Simulation summary

1. Nb<sub>2</sub>CoCuAl<sub>4</sub> [R-3m]: OFR2 density of electronic states g(E) within roughly 0.2 eV on either side of the Fermi level 0.707 states/eV per atom
2. TaCrW<sub>2</sub>C<sub>3</sub> [R3m], at p = 9 GPa: DFT-PBEsol density of electronic states g(E) within roughly 0.2 eV on either side of the Fermi level 0.523 states/eV per atom
3. Ge<sub>2</sub>S<sub>3</sub>Te, isolated sheet, biaxially strained in plane by -0.8%: DFT (LDA) density of electronic states g(E) within roughly 0.2 eV on either side of the Fermi level 0.254 states/eV per atom
4. Zn<sub>3</sub>BeN<sub>2</sub>O [P4/mmm]: PBEsol+U density of electronic states g(E) within roughly 0.2 eV on either side of the Fermi level 0.040 states/eV per atom
5. Nb<sub>2</sub>TaMo<sub>6</sub> [C2/m]: r²SCAN-L density of electronic states g(E) within roughly 0.2 eV on either side of the Fermi level 0.509 states/eV per atom
6. Cu<sub>4</sub>Al<sub>3</sub>Sn<sub>3</sub> [P3m1]: LAK (remark: doubtful) density of electronic states g(E) within roughly 0.2 eV on either side of the Fermi level 0.250 states/eV per atom
7. CuAsSe [P2<sub>1</sub>/m]: DFT-PBEsol density of electronic states g(E) within roughly 0.2 eV on either side of the Fermi level 0.523 states/eV per atom
8. TaNb<sub>4</sub> [C2/m]: DFT-PBEsol density of electronic states g(E) within roughly 0.2 eV on either side of the Fermi level 1.477 states/eV per atom
9. C40 TiSi<sub>2</sub>, under uniaxial strain of +0.5% in the [1-100] direction: v2-sregTM density of electronic states g(E) within roughly 0.2 eV on either side of the Fermi level 0.391 states/eV per atom
10. TiCu4 [I4/m], +1.5% biaxial strain in the (001) plane: mBEEF density of electronic states g(E) within roughly 0.2 eV on either side of the Fermi level 0.463 states/eV per atom
11. Mg3TaSe4 [Cmmm]: LAK density of electronic states g(E) within roughly 0.2 eV on either side of the Fermi level 0.450 states/eV per atom
12. TiIrCoCu [F-43m]: DFT-HSE06 density of electronic states g(E) within roughly 0.2 eV on either side of the Fermi level 0.622 states/eV per atom, maximum atom-resolved spin moment 1.724 μB
13. Y<sub>4</sub>PtAl<sub>3</sub> [Pmm2]: LAK density of electronic states g(E) within roughly 0.2 eV on either side of the Fermi level 0.687 states/eV per atom
14. ReFe<sub>2</sub>Al [F-43m]: r²SCAN-L density of electronic states g(E) within roughly 0.2 eV on either side of the Fermi level 1.077 states/eV per atom, average Fermi velocity 2.250 10⁵ m/s, spin polarization ratio near the Fermi energy 21.43 %, maximum atom-resolved spin moment 2.098 μB
15. Au2GaPb2 [Cmc21]: DFT-r2SCAN density of electronic states g(E) within roughly 0.2 eV on either side of the Fermi level 0.279 states/eV per atom
16. Re<sub>3</sub>Cr<sub>2</sub> [P4/mmm]: SCAN density of electronic states g(E) within roughly 0.2 eV on either side of the Fermi level 0.951 states/eV per atom